the reaction MoOF4* → MoF4* + O* on Mo(110) precovered with 10.7 O per nm² (1.12 nm² cell) was studied in harmonic transition-state theory on optB88-vdW//rev-vdW-DF2 (remark: the same calculation in rev-vdW-DF2 missed its lab check on clean surfaces' barriers; the layer rearranges into a higher form than its reference, and a lower one may exist; an adsorbed state may be short-lived; the layer has a lower arrangement that the search missed; may be too fast, as any rise to the separated fragments isn't counted), where its lg(k_fwd/s⁻¹) at 200 °C equals 4.1, its lg(k_fwd/s⁻¹) at 300 °C equals 5.6 and its lg(k_fwd/s⁻¹) at 400 °C equals 6.7. the elementary step AlH2(CH3)* → AlH(CH3)* + H* on D0₂₃-type ZrAl3(110) with Al termination was studied in harmonic transition-state theory on RPBE//rev-vdW-DF2, where its lg(k_fwd/s⁻¹) at 200 °C equals 10.5, its lg(k_fwd/s⁻¹) at 300 °C equals 11.1, its lg(k_fwd/s⁻¹) at 400 °C equals 11.5, its base-10 logarithm of the per-site reverse rate constant in s⁻¹ at 300 °C and unit coverages equals 11.7 and its reactive sticking coefficient at 300 °C (log10) equals 0.0. CHCNH(ads) → CHCN(ads) + H(ads) on Al/Cu-terminated θ-CuAl2(101) was studied in harmonic transition-state theory on RPBE//rev-vdW-DF2, where its lg(k_fwd/s⁻¹) at 200 °C equals 5.7, its lg(k_fwd/s⁻¹) at 300 °C equals 7.2, its lg(k_fwd/s⁻¹) at 400 °C equals 8.2 and its base-10 logarithm of the per-site reverse rate constant in s⁻¹ at 300 °C and unit coverages equals 1.2. the reaction Ti(NH3)CpCl* → Ti(NH3)(Cp)* + Cl* on N/Ti-terminated TiN(100) was studied in harmonic transition-state theory on r²SCAN+rVV10//rev-vdW-DF2 (remark: the same calculation in rev-vdW-DF2 missed its lab check on barriers), where its lg(k_fwd/s⁻¹) at 200 °C equals 4.7, its lg(k_fwd/s⁻¹) at 300 °C equals 6.4 and its lg(k_fwd/s⁻¹) at 400 °C equals 7.4. Within harmonic transition-state theory on optB88-vdW//rev-vdW-DF2, Ru(C2H5)Cl(CO)3(ads) → Ru(C2H4)Cl(CO)3(ads) + H(ads) on RuAl(110) with mixed Al/Ru termination (remark: the same calculation in rev-vdW-DF2 missed its lab check on barriers; a ligand is bound by another atom than usual) is found to have a lg(k_fwd/s⁻¹) at 200 °C of -1.9, a lg(k_fwd/s⁻¹) at 300 °C of 0.6, a lg(k_fwd/s⁻¹) at 400 °C of 2.3 and a base-10 logarithm of the per-site reverse rate constant in s⁻¹ at 300 °C and unit coverages of -2.6. Within harmonic transition-state theory on rev-vdW-DF2, the reaction Si2H6* → SiH3SiH2* + H* on Ir(211) precovered with 1.6 acac per nm² (1.82 nm² cell, acac: acetylacetonate) (remark: this method missed its lab check on clean surfaces' barriers; it may split as it lands; the layer has a lower arrangement that the search missed; the search may have missed a lower arrangement of the layer; the saddle is mainly another motion than the bond's breaking; may be too fast, as any rise to the separated fragments isn't counted; a reactant or product has no intact minimum) is found to have a lg(k_fwd/s⁻¹) at 200 °C of 12.0, a lg(k_fwd/s⁻¹) at 300 °C of 12.1 and a lg(k_fwd/s⁻¹) at 400 °C of 12.1. Within harmonic transition-state theory on optB88-vdW//rev-vdW-DF2, the reaction Ti(N(CH3)2)2Cl2* → Ti(CH3NCH2)(N(CH3)2)Cl2* + H* on Al-terminated γ-TiAl(110) precovered with 3.7 CH3CH(CH2)CH3 per nm² (supercell area of 1.37 nm²) (remark: the same calculation in rev-vdW-DF2 missed its lab check on clean surfaces' barriers; the surface itself rearranges; the barrier may be too high, as the path starts above the reactants' lowest state; the layer rearranges into a higher form than its reference, and a lower one may exist; may include a further rebuilding of the surface; may be too fast, as any rise to the separated fragments isn't counted) is found to have a lg(k_fwd/s⁻¹) at 200 °C of -7.0, a lg(k_fwd/s⁻¹) at 300 °C of -3.6 and a lg(k_fwd/s⁻¹) at 400 °C of -1.3. Within harmonic transition-state theory on RPBE//rev-vdW-DF2, the CHCHCHCCHCH* + O* → CHCHCCHCHC* + OH* step on the (100) surface of Rh is found to have a base-10 logarithm of the per-site forward rate constant in s⁻¹ at 200 °C and unit coverages of 6.6, a base-10 logarithm of the per-site forward rate constant in s⁻¹ at 300 °C and unit coverages of 7.6, a base-10 logarithm of the per-site forward rate constant in s⁻¹ at 400 °C and unit coverages of 8.3 and a base-10 logarithm of the per-site reverse rate constant in s⁻¹ at 300 °C and unit coverages of 5.3. the reaction Cu(hfac)(cod)* + O* → Cu(hfac)* + cyclo[CH(O)CH2CH2CHCHCH2CH2CH]* on Cu(111) (cod: 1,5-cyclooctadiene, hfac: hexafluoroacetylacetonate) was studied in harmonic transition-state theory on RPBE//rev-vdW-DF2 (remark: the saddle is only one stage's, and another may be higher; the barrier may be far too high, as the path may not begin at the reactant's lowest pose; DFT didn't follow the whole path), where its base-10 logarithm of the per-site forward rate constant in s⁻¹ at 200 °C and unit coverages equals -14.0, its base-10 logarithm of the per-site forward rate constant in s⁻¹ at 300 °C and unit coverages equals -9.5, its base-10 logarithm of the per-site forward rate constant in s⁻¹ at 400 °C and unit coverages equals -6.4 and its base-10 logarithm of the per-site reverse rate constant in s⁻¹ at 300 °C and unit coverages equals -10.1. Within harmonic transition-state theory on optB88-vdW//rev-vdW-DF2, cleavage of SiH2I2* into SiHI2* + H* on a tetragonal WSi2(112) slab terminated by Si and pre-covered by 4.0 N(CH3)2 per nm² (supercell area of 1.24 nm²) (remark: the same calculation in rev-vdW-DF2 missed its lab check on clean surfaces' barriers; the barrier may be too low, as DFT didn't follow the whole path) is found to have a lg(k_fwd/s⁻¹) at 200 °C of 6.1, a lg(k_fwd/s⁻¹) at 300 °C of 7.3, a lg(k_fwd/s⁻¹) at 400 °C of 8.1, a base-10 logarithm of the per-site reverse rate constant in s⁻¹ at 300 °C and unit coverages of 4.5 and a log10 of the reactive sticking probability at 300 °C, assuming no blocking by the layer of -5.3. Within harmonic transition-state theory on r²SCAN+rVV10//rev-vdW-DF2, the dissociation of adsorbed SiCl2OCH(CH3)2 into adsorbed SiClOCH(CH3)2 and Cl on Si/Ti-terminated C54 TiSi2(131) (a < b < c setting) (remark: the same calculation in rev-vdW-DF2 missed its lab check on barriers) is found to have a lg(k_fwd/s⁻¹) at 200 °C of 12.3, a lg(k_fwd/s⁻¹) at 300 °C of 12.4, a lg(k_fwd/s⁻¹) at 400 °C of 12.4 and a base-10 logarithm of the per-site reverse rate constant in s⁻¹ at 300 °C and unit coverages of 2.6. Within harmonic transition-state theory on RPBE//rev-vdW-DF2, the CF2C(O)CC(CF)O* → CC(O)CC(CF2)O* + F* step on the (001) face of Al/Cu-terminated η2-CuAl, indexed with b < c < a (remark: no saddle, as the path falls straight to the products) is found to have a lg(k_fwd/s⁻¹) at 200 °C of 8.8, a lg(k_fwd/s⁻¹) at 300 °C of 9.4, a lg(k_fwd/s⁻¹) at 400 °C of 9.9 and a base-10 logarithm of the per-site reverse rate constant in s⁻¹ at 300 °C and unit coverages of -11.5. Within harmonic transition-state theory on r²SCAN+rVV10//rev-vdW-DF2, PtF6* → PtF5* + F* on Si-terminated PtSi(011) (b < a < c) with 17.7 Pt nm⁻² preadsorbed (supercell area of 1.58 nm²) (remark: the same calculation in rev-vdW-DF2 missed its lab check on clean surfaces' barriers; may be too fast, as any rise to the separated fragments isn't counted) is found to have a lg(k_fwd/s⁻¹) at 200 °C of 2.9, a lg(k_fwd/s⁻¹) at 300 °C of 4.6, a lg(k_fwd/s⁻¹) at 400 °C of 5.8 and a reactive sticking coefficient at 300 °C (log10) of 0.0. cyclo[CCHCHCHCH]* → CHCHCHCCH* on Al-terminated NiAl(100) was studied in harmonic transition-state theory on r²SCAN+rVV10//rev-vdW-DF2 (remark: the same calculation in rev-vdW-DF2 missed its lab check on barriers), where its lg(k_fwd/s⁻¹) at 200 °C equals -3.3, its lg(k_fwd/s⁻¹) at 300 °C equals -0.4, its lg(k_fwd/s⁻¹) at 400 °C equals 1.6 and its log10 kr (s⁻¹) for the reverse reaction at 300 °C equals -1.7. Within harmonic transition-state theory on RPBE//rev-vdW-DF2, the reaction Al(C2H5)2(Cp)* → Al(C2H5)2* + (Cp)* on Al/Ir-terminated IrAl(110) (remark: an adsorbate's ring lies on the surface, and has nearly left its metal) is found to have a lg(k_fwd/s⁻¹) at 200 °C of 10.6, a lg(k_fwd/s⁻¹) at 300 °C of 11.4 and a lg(k_fwd/s⁻¹) at 400 °C of 12.0. Within harmonic transition-state theory on rev-vdW-DF2, the elementary step SiI2OC(CH3)(CHC(CH3)(O))* → SiI2* + acac* on Ni/Si-terminated NiSi(010), axis setting b < a < c (acac: acetylacetonate) (remark: this method missed its lab check on barriers; the saddle has no imaginary mode on a rigid slab; the barrier may be too low, as DFT didn't follow the whole path) is found to have a lg(k_fwd/s⁻¹) at 200 °C of 4.0, a lg(k_fwd/s⁻¹) at 300 °C of 5.5, a lg(k_fwd/s⁻¹) at 400 °C of 6.6 and a base-10 logarithm of the per-site reverse rate constant in s⁻¹ at 300 °C and unit coverages of -1.3.